a Sn6Co4Mg(001) slab (I-42m) (4.7 Å slab) was studied in DFT (r2SCAN), where its theoretical band gap equals 0.00 eV.
Within WC, Pd on the Co site (Pd_Co) (site 1 of 3) in Co4WNb (P-3m1) (1/24 substitution) is found to have a density of states within about 0.4 eV of the Fermi level of 1.470 states/eV per atom.
Within hybrid DFT (HSE06), Si on the O site (Si_O) (site 3 of 3) in Ta4SrO11 (P6322) (1/22 substitution) is found to have a substitution energy of 8.42 eV.
The (10-10) surface of Y3CuGa2Al3 (P-62m) (17.9 Å film) was studied in DFT (r2SCAN), where its mean distance to the nearest neighbour equals 2.741 Å, its distance between the film's outermost nuclei equals 16.81 Å and its shortest distance between two atoms equals 2.642 Å.
PbSnBeMgP4 (I-4) was studied in DFT (PBEsol), where its mean electron mass equals 0.32 m_e.
a ZnCa5O6(010) slab (C2/m) (14.9 Å slab) was studied in hybrid DFT (HSE06), where its electron affinity equals 1.08 eV.
Within HISS, ordered PbSnS1.5Te0.5 (P-1) is found to have a theoretical smallest direct gap of 0.479 eV.
A neutral Fe-on-Hf antisite (Fe_Hf) in Fe4HfMg (F-43m) (24 atoms per supercell) was studied in TM, where its density of states within about 0.4 eV of the Fermi level equals 0.855 states/eV per atom, its spin polarisation near the Fermi level equals -1.47 %, its net spin moment of the cell equals 27.97 μB and its largest spin moment on one atom equals 2.675 μB.
Sb on the Sn site (Sb_Sn) in SnInAg6 (P-6m2) (1/6 substitution) was studied in hybrid DFT (HSE06), where its substitution energy equals 0.13 eV.
Within SCAN, ordered Bi2Mo0.5W0.5O6 (C2) (remark: doubtful: it includes the strain energy of another functional's geometry) is found to have an energy of formation of -1.77 eV/atom.
A (100)-oriented slab of ZnAu2Ca2 (approximately 11 Å thick, indexed in the ordered unit cell, with Ba on the outermost Ca sites) was studied in BEEF-vdW (remark: doubtful), where its density of states within about 0.2 eV of the Fermi level equals 0.591 states/eV per atom.
Within DFT (PBEsol), Zn2SeTe (I-42d) is found to have a mean electron mass of 0.09 m_e.
In on the Si site (In_Si) in Ga3Pt4Y2Si (P-4m2) (1/4 substitution) was studied in DFT (r2SCAN), where its substitution energy equals 0.67 eV.
A neutral N vacancy (V_N) (site 3 of 8) in ordered In0.125Ga0.75Al0.125N (P3m1) (48-atom cell, chemical potentials of the pure elements) was studied in hybrid DFT (HSE06) (remark: doubtful: it includes the strain energy of another functional's geometry), where its defect formation energy equals 4.23 eV.
a NiFr2Cl6(110) slab (Fm-3m) (10.9 Å slab) was studied in hybrid DFT (HSE06), where its electron affinity equals 5.55 eV.
Within hybrid DFT (HSE06), S on the Cl site (S_Cl) in SnCdCs2Cl6 (Fm-3m) (1/18 substitution) (remark: doubtful: it includes the strain energy of another functional's geometry) is found to have a substitution energy of 2.54 eV.
A neutral Ir vacancy (V_Ir) (site 2 of 2) in ordered Mg1.5Zn0.5IrSi (P3m1) (32-atom cell, chemical potentials of the pure elements) was studied in r2SCAN+SOC (remark: doubtful), where its defect formation energy equals 3.86 eV.
Ba on the K site (Ba_K) in ThLi2K2S4 (C2/m) (1/8 substitution) was studied in r2SCAN+rVV10 (remark: doubtful: the moment doesn't fit the electron count, so bands are partly filled on this k-mesh), where its theoretical widest gap near the Fermi level equals 2.581 eV and its theoretical gap between filled and empty levels equals 0.000 eV.
Within r2SCAN+SOC, an Ag4Lu(110) slab (I4/m) (9.4 Å slab) is found to have a density of states within about 0.2 eV of the Fermi level of 0.391 states/eV per atom.
Within hybrid DFT (HSE06), a neutral B vacancy (V_B) in K2B2Se7 (P-1) (44 atoms per supercell) is found to have a theoretical widest gap near the Fermi level of 1.129 eV, a theoretical gap between filled and empty levels of 1.129 eV, a net spin moment of the cell of 1 μB and a largest spin moment on one atom of 0.308 μB.
A neutral Sr vacancy (V_Sr) in strontium gallate (I-42d) (28 atoms per supercell) was studied in r2SCAN+D3(BJ), where its net spin moment of the cell equals 2 μB and its largest spin moment on one atom equals 0.199 μB.
Within HSEsol, RhSr2BaO5 (Immm) is found to have a largest spin moment on one atom of 0.579 μB.
Within r2SCAN+SOC, N substituting for C in MgHf2C (R-3m) (1 in 13) (remark: doubtful: it includes the strain energy of another functional's geometry) is found to have a substitution energy of -1.50 eV.
Within r2SCAN+SOC, Ag on the Sr site (Ag_Sr) in inverse perovskite SnSr3O (1/24 substitution) (remark: doubtful: it includes the strain energy of another functional's geometry) is found to have a substitution energy of 1.84 eV.